Computed values

compound & space group & case & method & remark & result \\
\hline
bare Si(100), with buckled dimers (p(2×2)) & - & surface Si atom (bonded to 3 Si, and to F of the adsorbate; 0.3 Å below the adsorbate-free surface's top heavy atom) beside reacted SiMe3F (split into C3H9Si (on Si) and F (on Si)), coverage 0.85 per nm² & r2SCAN on r2SCAN+rVV10 geometries & other products may be lower & ground-state q$_{Bader}$(Si) 0.71 e; Si Bader charge (core-hole state, incl. hole charge) -0.24 e \\
gas-phase dissociation FeCpH(CO) → FeCp(CO) + H & - & - & r2SCAN-D4//ωB97X-D3(BJ) & not checked against measurements & bond strength (BDE, 0 K) 2.38 eV \\
bond scission of adsorbed CH$_3$CH$_2$CH$_2$C that gives CH$_2$CH$_2$CH$_2$C* and H* on iridium (211) & - & - & rev-vdW-DF2 & not checked against measurements & ΔE$_r$ (each adsorbed species calculated separately) -0.67 eV \\
fcc Al(111) / C54 TiSi2(001) junction & - & listed from the bottom up, matched at 3:1 surface cells, strained by up to 1.5%, close-packed rows parallel, with a the shortest axis and c the longest & PBEsol + Landauer transport & the same calculation in r2SCAN missed its lab check on sharp joins of pure metals; an idealized interface & specific resistance (resistance × area) 1.46 fΩ m²; average reflection probability R for electrons incident from the lower Al side 75.8 %; R̄ for electrons incident from the upper TiSi$_2$ 30.5 %; Landauer conductance divided by cross-sectional area 0.3646 ×10¹⁵ S/m² \\
dried amorphous SiO$_2$ surface with strained, exposed Si and a free OH density of 1.4 nm⁻² & - & surface Si atom (bonded to 4 O, and to N of the adsorbate; 1.4 Å below the adsorbate-free surface's top heavy atom) beside intact adsorbed SiMe3(NHSiMe3), coverage 0.69 per nm² & PBEsol ΔSCF on r2SCAN+rVV10 geometries & its lab check passed, but had no case like this; one small patch, and a learned potential made the glass; the surface is metastable, as it has a lower form & binding energy E$_b$ of the silicon 2p3/2 level with respect to the vacuum level of the surface without adsorbates (calibrated to one measured line) 108.81 eV; Si 2p3/2 CLS relative to the substrate component 0.24 eV \\
Cl on O's site in amorphous Ga2O3 & - & mean over 3 sites with 2 Ga around the defect's anion, Fermi level at the conduction band minimum, against ½Cl2 and ½O2 & HSE06 hybrid DFT & a learned potential made the glass; not checked against measurements & defect formation energy, q = -1 3.53 eV \\
MgF$_2$(110) slab & - & top Mg atom (originally bonded to 5 F) carrying 2 Cl (the surface has 2 F fewer), 1.58 nm² cell & r2SCAN+rVV10 & a state may be metastable & Bader atomic charge of Mg 1.78 e; Q$_{Bader}$(ligands, total) -1.68 e; displacement of the Mg atom toward the vacuum 0.11 angstrom; shortest Mg-surface bond distance, d$_{min}$ 1.94 angstrom; no. of Mg-surface bonds left 4 \\
amorphous silicon oxyfluoride (SiOF) whose F atomic fraction is 7% (represented by Si$_{36}$F$_8$O$_{68}$) & - & reaction Si-O + HF → Si-F + H-O of one molecule with one Si-O bond, at one 1.63 Å bond picked for a low transition state, with the attacked Si bonded to 4 O, and the leaving O to 2 Si at an angle of 132° to the bond & r2SCAN+rVV10 & the glass is a bond-switching model; the highest of 2 saddles & zero-point energy correction to the transition-state energy relative to the free gas and the empty glass -0.01 eV \\
amorphous phase of In-Ga-Zn-O with 2:1:1 cation stoichiometry & - & O atom (bonded to 2 In and 1 Ga; 3.93 Å from the defect) at interstitial H (charge -1; as a hydroxyl; nearest metals In at 2.8 Å, In at 2.8 Å, In at 2.9 Å, In at 3.0 Å and In at 3.1 Å) & HSE06 on r2SCAN geometries & such values missed their lab check; a learned potential made the glass; it may ionize in a larger cell; metals trap two of the electrons, and in HSE06 such forms are almost never as stable as charge +1; includes a lasting rearrangement of the glass & ¹⁷O quadrupole coupling constant (C_Q) 6.35 MHz \\
F adsorbed on clean Ge(100)-p(2×2) with tilted dimers, 12.5 atoms/nm² & - & reaction 1/2 F2(g) → F(surface), 1.28 nm² cell & RPBE//r2SCAN+rVV10 & r2SCAN+rVV10 missed its lab check on metals; a rebuilt layer, which a real surface needn't reach & coverage-averaged reaction energy, 0 → this coverage -3.05 eV; avg. reaction energy, initial coverage 9.4 nm⁻², final coverage as stated -2.79 eV \\
Al(N(CH3)2)2(acac) adsorbed on Al/Sc-terminated Al3Sc(111) & - & acac: acetylacetonate & rev-vdW-DF2 & this method missed its lab check & energy of adsorption (negative = exothermic) -2.03 eV; reaction energy of formation from solid aluminum and the gases CH$_4$, H$_2$O, NH$_3$ and H$_2$ 4.77 eV \\
gaseous InMe2(CH2SiMe3) & - & name: dimethyl(trimethylsilylmethyl)indium & ωB97X-D3(BJ) & - & In–C distance (center to ligand) 2.152 angstrom; smallest C–In–C bond angle 118 deg; θ$_{max}$(C–In–C) 122 deg \\
a Ge dangling bond (backed by three Ge) near the interface of GeO2 on Ge(001) (model 2) & - & 0.2 Å into the Ge from interface 2, total charge 0, reaction: Ge• + H2 → Ge-H + H & LC-ωPBE & one path at one site in one model; the released atom ends up bonded, not free; not checked against measurements & E$_{IS}$ − E(DB⁰) − E(H$_2$, gas) 0.16 eV; ΔE$_{TS}$ vs. DB⁰ + H$_2$(g) 1.40 eV; E$_{FS}$ relative to neutral DB + H$_2$(g) -0.12 eV; reaction energy from isolated reactants to isolated products 1.18 eV \\
elementary step CH$_3$N(CH$_3$)CH$_2$C(CH$_3$)O* → CH$_3$CCH$_2$N(CH$_3$)CH$_3$* + O* at the Al/Ni-terminated (110) surface of NiAl & - & - & harmonic transition-state theory on r2SCAN+rVV10//rev-vdW-DF2 & the same calculation in rev-vdW-DF2 missed its lab check on barriers & log10(k$_f$/s⁻¹) at 200 °C 7.6; log10(k$_f$/s⁻¹) at 300 °C 8.6; log10(k$_f$/s⁻¹) at 400 °C 9.4; log10 of the reverse reaction rate per site in s⁻¹ at unit coverages and 300 °C 6.1; base-10 logarithm of the reactive sticking coefficient at 300 °C 0.0 \\
WSi$_2$ & #139 & random distribution of silicon vacancies, 3.2 per 100 lattice sites, or 5% of the Si sites & DFT (PBEsol) & - & density of states at the Fermi level 0.37 states/(eV atom) \\
C & Fd-3m & Pt on C's site, charge +1, 1 unpaired electron, no free-carrier scattering, 1e20 defects/cm³, 300 K, relaxation-time approximation & r2SCAN + T-matrix and Boltzmann transport & this method missed its lab check on dopants that give free carriers; leaves out scattering by the defect's spin or reorientation; rough, as its electronic state depends on the k-points; the force constants are rough & phonon frequency at 50% cumulative lattice thermal conductivity 15 THz; phonon mean free path Λ corresponding to a normalized cumulative thermal conductivity of 50% 84 nm \\